Calculated properties

Compound & Space group & Theory & r2SCAN contrast between electron and hole directions \\
\hline
KTaTe$_{2}$ & #187 & derived from a calculation of effective masses (r2SCAN on HSE06+D3's structure, without spin-orbit coupling) & 20.0 \\